Formula; Symmetry; Method; Result
BaPbW2O8; I-4; GGA-PBEsol; effective mass of electrons 1.14 mₑ
Ni6CSi2; P-62m; LDA; density of states within about 0.2 eV of the Fermi energy 0.285 states/eV per atom